DFT results

r2SCAN+rVV10 run on Re/o-ZrO₂/Re stack in short circuit ((111)-oriented Pca2_1 film, (0001)-oriented metal), 6 cation planes thick, hcp Re strained to fit the film, abrupt single-domain model, polarization counted from cubic fluorite, at the interface that the polarization points toward (remark: not checked against measurements) finished: distance from the film's outermost cations to the electrode's first plane = 2.71 Å, buckling of the electrode's first plane = 0.20 Å, Bader charge of the nearer half of the electrode = 0.28 e/nm², mean Bader charge of the film's outermost O = -1.29 e, greatest height of the film's O beyond its outermost cations = 1.07 Å
r2SCAN+rVV10 run on a shorted capacitor of tetragonal (P4mm) PbTiO3 (001) between SrO-ended SrRuO3(001) electrodes, 17 cation planes thick, ending in TiO2, cubic perovskite SrRuO3 strained to fit the film, abrupt single-domain model, with Nb in place of all the outermost cations at its top interface, polarized away from the top interface, at the interface that the polarization points toward (remark: not checked against measurements) finished: distance from the film's outermost cations to the electrode's first plane = 1.94 Å, buckling of the electrode's first plane = 0.28 Å, Bader charge of the nearer half of the electrode = -0.39 e/nm², mean Bader charge of the film's outermost O = -1.29 e, greatest height of the film's O beyond its outermost cations = -0.20 Å
r2SCAN+rVV10 run on W/o-HfO₂/W stack in short circuit ((001)-oriented Pca2_1 film, (110)-oriented metal), 8 cation planes thick, bcc W strained to fit the film, abrupt single-domain model, polarization counted from cubic fluorite, with 1/2 O added for each outermost cation at its top interface, polarized away from the top interface, at the interface that the polarization points toward (remark: not checked against measurements) finished: distance from the film's outermost cations to the electrode's first plane = 2.55 Å, buckling of the electrode's first plane = 0.35 Å, Bader charge of the nearer half of the electrode = -0.11 e/nm², mean Bader charge of the film's outermost O = -1.26 e, greatest height of the film's O beyond its outermost cations = 0.86 Å
r2SCAN+rVV10 run on Hf₀.₅Zr₀.₅O₂(001) thin-film capacitor (polar Pca2_1 phase) with ZrN(001) electrodes at zero bias (short circuit), 8 cation planes thick, ordered alloy, rock-salt ZrN strained to fit the film, abrupt single-domain model, polarization counted from cubic fluorite, at the interface that the polarization points away from (remark: not checked against measurements; the film reconstructed here) finished: distance from the film's outermost cations to the electrode's first plane = 3.03 Å, buckling of the electrode's first plane = 0.13 Å, Bader charge of the nearer half of the electrode = 2.57 e/nm², mean Bader charge of the film's outermost O = -1.34 e, greatest height of the film's O beyond its outermost cations = 1.00 Å
r2SCAN+rVV10 run on wurtzite-type Al₀.₈₆B₀.₁₄N(0001) capacitor with N-terminated TaN(111) electrodes at zero bias, 8 cation planes thick, ordered alloy with zigzag chains of the rarer cation, rock-salt TaN strained to fit the film, single domain, at the interface that the polarization points toward (remark: not checked against measurements; an electrode reconstructed; an interface reacted) finished: distance from the film's outermost cations to the electrode's first plane = 1.87 Å, buckling of the electrode's first plane = 0.13 Å, Bader charge of the nearer half of the electrode = -6.61 e/nm², mean Bader charge of the film's outermost N = -2.34 e, greatest height of the film's N beyond its outermost cations = -0.52 Å
r2SCAN+rVV10 run on a shorted capacitor of wurtzite Al0.86B0.14N (0001) between Si-ended CoSi2(111) electrodes, 8 cation planes thick, ordered alloy with zigzag chains of the rarer cation, fluorite-type CoSi2 strained to fit the film, abrupt single-domain model, at the interface that the polarization points away from (remark: not checked against measurements; the electrode is strained by up to 7.1%; an electrode reconstructed) finished: distance from the film's outermost cations to the electrode's first plane = 2.34 Å, buckling of the electrode's first plane = 0.28 Å, Bader charge of the nearer half of the electrode = 5.68 e/nm², mean Bader charge of the film's outermost N = -2.30 e, greatest height of the film's N beyond its outermost cations = 0.67 Å
r2SCAN+rVV10 run on short-circuited TiN(111)/ZrO₂(001)/TiN(111) capacitor with a polar Pca2_1 film and Ti-terminated electrodes, 8 cation planes thick, rock-salt TiN strained to fit the film, abrupt single-domain model, polarization counted from cubic fluorite, with 1 O added for each outermost cation at its top interface, polarized away from the top interface, at the interface that the polarization points away from (remark: not checked against measurements) finished: distance from the film's outermost cations to the electrode's first plane = 2.90 Å, buckling of the electrode's first plane = 0.21 Å, Bader charge of the nearer half of the electrode = 11.44 e/nm², mean Bader charge of the film's outermost O = -1.31 e, greatest height of the film's O beyond its outermost cations = 1.84 Å
r2SCAN+rVV10 run on short-circuited TiN(111)/Hf₀.₅Zr₀.₅O₂(001)/TiN(111) capacitor with a polar Pca2_1 film and Ti-terminated electrodes, 8 cation planes thick, ordered alloy, rock-salt TiN strained to fit the film, abrupt single-domain model, polarization counted from cubic fluorite, with Zr in place of all the outermost cations at its top interface, polarized toward the top interface, at the interface that the polarization points toward (remark: not checked against measurements; the film reconstructed here) finished: distance from the film's outermost cations to the electrode's first plane = 2.58 Å, buckling of the electrode's first plane = 0.29 Å, Bader charge of the nearer half of the electrode = 5.73 e/nm², mean Bader charge of the film's outermost O = -1.42 e, greatest height of the film's O beyond its outermost cations = 1.50 Å
r2SCAN+rVV10 run on short-circuited TiN(111)/HfO₂(001)/TiN(111) capacitor with a polar Pca2_1 film and Ti-terminated electrodes, 8 cation planes thick, rock-salt TiN strained to fit the film, abrupt single-domain model, polarization counted from cubic fluorite, with 1/2 O added and 1/2 H added for each outermost cation at its top interface, polarized away from the top interface, at the interface that the polarization points away from (remark: not checked against measurements) finished: distance from the film's outermost cations to the electrode's first plane = 2.85 Å, buckling of the electrode's first plane = 0.25 Å, Bader charge of the nearer half of the electrode = 10.33 e/nm², mean Bader charge of the film's outermost H = -0.57 e, mean Bader charge of the film's outermost O = -1.37 e, greatest height of the film's H beyond its outermost cations = 1.70 Å
r2SCAN+rVV10 run on Au(001)/P4mm-PbZr₀.₅Ti₀.₅O₃(001)/Au(001) junction in short circuit, 16 cation planes thick, ending in (Zr,Ti)O2 below and PbO above, ordered alloy, fcc Au strained to fit the film, abrupt single-domain model, polarized away from the top interface, at the interface that the polarization points toward (remark: not checked against measurements) finished: distance from the film's outermost cations to the electrode's first plane = 2.42 Å, buckling of the electrode's first plane = 0.02 Å, Bader charge of the nearer half of the electrode = -2.29 e/nm², mean Bader charge of the film's outermost O = -1.24 e, greatest height of the film's O beyond its outermost cations = -0.36 Å
r2SCAN+rVV10 run on a shorted capacitor of tetragonal (P42/nmc) Hf0.5Zr0.5O2 (100) between Ir(110) electrodes, 8 cation planes thick, ordered alloy, clamped to the polar phase's lattice, pseudocubic indices, fourfold axis in the plane along the polar phase's long axis, fcc Ir strained to fit the film, abrupt single-domain model, at the wider of its two interfaces (remark: not checked against measurements; the film reconstructed here) finished: distance from the film's outermost cations to the electrode's first plane = 2.72 Å, buckling of the electrode's first plane = 0.32 Å, Bader charge of the nearer half of the electrode = -0.03 e/nm², mean Bader charge of the film's outermost O = -1.18 e, greatest height of the film's O beyond its outermost cations = 0.99 Å
r2SCAN+rVV10 run on wurtzite Al₀.₆₇Sc₀.₃₃N(0001) capacitor with short-circuited Pd(110) electrodes, N = 8 cation planes, zigzag-chain ordering of the minority cation, face-centred cubic Pd strained to the film, sharp interfaces, monodomain, P-tail interface (remark: not checked against measurements; the electrode is strained by up to 5.6%; an electrode reconstructed) finished: distance from the film's outermost cations to the electrode's first plane = 2.40 Å, buckling of the electrode's first plane = 0.46 Å, Bader charge of the nearer half of the electrode = 0.76 e/nm², mean Bader charge of the film's outermost N = -1.87 e, greatest height of the film's N beyond its outermost cations = 0.62 Å
r2SCAN+rVV10 run on wurtzite Al₀.₆₇Sc₀.₃₃N(0001) capacitor with short-circuited Pt(111) electrodes, 8 cation planes thick, ordered alloy with zigzag chains of the rarer cation, fcc Pt strained to fit the film, abrupt single-domain model, with Ta in place of the metal of the electrode's first plane at its top interface, polarized toward the top interface, at the interface that the polarization points away from (remark: not checked against measurements; an electrode reconstructed) finished: distance from the film's outermost cations to the electrode's first plane = 2.57 Å, buckling of the electrode's first plane = 0.41 Å, Bader charge of the nearer half of the electrode = 0.15 e/nm², mean Bader charge of the film's outermost N = -1.82 e, greatest height of the film's N beyond its outermost cations = 0.50 Å
r2SCAN+rVV10 run on a shorted capacitor of polar (Pca21) HfO2 (111) between Ru(0001) electrodes, 6 cation planes thick, hcp Ru strained to fit the film, abrupt single-domain model, polarization counted from cubic fluorite, with 1 O added for each outermost cation at its top interface, polarized away from the top interface, at the interface that the polarization points toward (remark: not checked against measurements) finished: distance from the film's outermost cations to the electrode's first plane = 2.84 Å, buckling of the electrode's first plane = 0.16 Å, Bader charge of the nearer half of the electrode = -0.53 e/nm², mean Bader charge of the film's outermost O = -1.27 e, greatest height of the film's O beyond its outermost cations = 0.81 Å
r2SCAN+rVV10 run on wurtzite-type Al₀.₆₇Sc₀.₃₃N(0001) capacitor with Ti-terminated TiN(111) electrodes at zero bias, 8 cation planes thick, ordered alloy with zigzag chains of the rarer cation, rock-salt TiN strained to fit the film, single domain, with In in place of all the outermost cations at its top interface, polarized toward the top interface, at the interface that the polarization points toward (remark: not checked against measurements; the electrode is strained by up to 5.6%; an interface reacted; the film reconstructed here) finished: distance from the film's outermost cations to the electrode's first plane = 2.83 Å, buckling of the electrode's first plane = 0.07 Å, Bader charge of the nearer half of the electrode = 12.22 e/nm², mean Bader charge of the film's outermost N = -1.58 e, greatest height of the film's N beyond its outermost cations = 1.70 Å
r2SCAN+rVV10 run on Al(001) top electrode / P4mm PbTiO₃(001) / SrO-terminated SrRuO₃(001) bottom electrode stack under short-circuit conditions, 17 cation planes thick, ending in TiO2, cubic perovskite SrRuO3 and fcc Al strained to fit the film, abrupt single-domain model, polarized away from the top interface, reached by spontaneous reversal from the opposite polarity, at the interface that the polarization points toward (remark: not checked against measurements; an electrode reconstructed; the film reconstructed here) finished: distance from the film's outermost cations to the electrode's first plane = 1.94 Å, buckling of the electrode's first plane = 0.29 Å, Bader charge of the nearer half of the electrode = -0.58 e/nm², mean Bader charge of the film's outermost O = -1.29 e, greatest height of the film's O beyond its outermost cations = -0.21 Å
r2SCAN+rVV10 run on W(110)/Al₀.₆₇Sc₀.₃₃N(0001)/Pt(111) capacitor, listed top to bottom, with wurtzite Al₀.₆₇Sc₀.₃₃N, short-circuited, 8 cation planes thick, ordered alloy with zigzag chains of the rarer cation, fcc Pt and bcc W strained to fit the film, abrupt single-domain model, polarized away from the top interface, at the interface that the polarization points away from (remark: not checked against measurements; an electrode reconstructed) finished: distance from the film's outermost cations to the electrode's first plane = 2.58 Å, buckling of the electrode's first plane = 0.26 Å, Bader charge of the nearer half of the electrode = 3.42 e/nm², mean Bader charge of the film's outermost N = -2.00 e, greatest height of the film's N beyond its outermost cations = 0.92 Å
r2SCAN+rVV10 run on short-circuited IrO₂(100)/Hf₀.₅Zr₀.₅O₂(001)/IrO₂(100) capacitor with a polar Pca2_1 film and O-terminated electrodes, 8 cation planes thick, ordered alloy, rutile IrO2 strained to fit the film, abrupt single-domain model, polarization counted from cubic fluorite, with 1/2 O added and 1/2 H added for each outermost cation at its top interface, polarized toward the top interface, at the interface that the polarization points away from (remark: not checked against measurements; the film reconstructed here) finished: distance from the film's outermost cations to the electrode's first plane = 1.79 Å, buckling of the electrode's first plane = 0.35 Å, Bader charge of the nearer half of the electrode = -0.21 e/nm², mean Bader charge of the film's outermost O = -1.04 e, greatest height of the film's O beyond its outermost cations = 1.61 Å
r2SCAN+rVV10 run on short-circuited TiB₂(0001)/HfO₂(001)/TiB₂(0001) capacitor with a polar Pca2_1 film and Ti-terminated electrodes, 8 cation planes thick, AlB2-type TiB2 strained to fit the film, abrupt single-domain model, polarization counted from cubic fluorite, at the interface that the polarization points toward (remark: not checked against measurements; the film reconstructed here) finished: distance from the film's outermost cations to the electrode's first plane = 2.61 Å, buckling of the electrode's first plane = 0.20 Å, Bader charge of the nearer half of the electrode = 6.03 e/nm², mean Bader charge of the film's outermost O = -1.39 e, greatest height of the film's O beyond its outermost cations = 1.41 Å
r2SCAN+rVV10 run on Ru/o-ZrO₂/Ru stack in short circuit ((111)-oriented Pca2_1 film, (0001)-oriented metal), 6 cation planes thick, hcp Ru strained to fit the film, abrupt single-domain model, polarization counted from cubic fluorite, with 1/2 H added for each outermost cation at its top interface, polarized away from the top interface, at the interface that the polarization points toward (remark: not checked against measurements) finished: distance from the film's outermost cations to the electrode's first plane = 2.80 Å, buckling of the electrode's first plane = 0.15 Å, Bader charge of the nearer half of the electrode = -0.72 e/nm², mean Bader charge of the film's outermost O = -1.27 e, greatest height of the film's O beyond its outermost cations = 0.80 Å
r2SCAN+rVV10 run on short-circuited ZrN(111)/ZrO₂(001)/ZrN(111) capacitor with a polar Pca2_1 film and N-terminated electrodes, 8 cation planes thick, rock-salt ZrN strained to fit the film, single domain, polarization counted from cubic fluorite, at the interface that the polarization points away from (remark: not checked against measurements; the electrode is strained by up to 6.2%; an electrode reconstructed; an interface reacted; the film reconstructed here) finished: distance from the film's outermost cations to the electrode's first plane = 3.49 Å, buckling of the electrode's first plane = 3.01 Å, Bader charge of the nearer half of the electrode = 2.23 e/nm², mean Bader charge of the film's outermost O = -1.33 e, greatest height of the film's O beyond its outermost cations = 3.71 Å
r2SCAN+rVV10 run on a shorted capacitor of wurtzite AlN (0001) between Ru(0001) electrodes, 8 cation planes thick, hcp Ru strained to fit the film, abrupt single-domain model, with 2/3 N added for each outermost cation at its top interface, polarized toward the top interface, at the interface that the polarization points away from (remark: not checked against measurements) finished: distance from the film's outermost cations to the electrode's first plane = 2.64 Å, buckling of the electrode's first plane = 0.05 Å, Bader charge of the nearer half of the electrode = 2.91 e/nm², mean Bader charge of the film's outermost N = -2.08 e, greatest height of the film's N beyond its outermost cations = 0.57 Å
r2SCAN+rVV10 run on wurtzite AlN(0001) capacitor with short-circuited Pt(111) electrodes, 8 cation planes thick, fcc Pt strained to fit the film, abrupt single-domain model, with 1/3 H added for each outermost cation at its top interface, polarized toward the top interface, at the interface that the polarization points toward (remark: not checked against measurements; an electrode reconstructed) finished: distance from the film's outermost cations to the electrode's first plane = 2.40 Å, buckling of the electrode's first plane = 0.15 Å, Bader charge of the nearer half of the electrode = -6.55 e/nm², mean Bader charge of the film's outermost H = -0.06 e, mean Bader charge of the film's outermost N = -2.36 e, greatest height of the film's H beyond its outermost cations = 1.60 Å